{"compound": "hexagonal Pt6 Si1 Ta2", "space_group": "P-6, no. 174", "method": "PET-OMAD-S (machine-learned potential)", "E_f [eV per atom]": -0.56}
{"compound": "NbWS4", "system": "sheet", "method": "GGA-PBEsol", "E_f [eV per atom]": -1.07}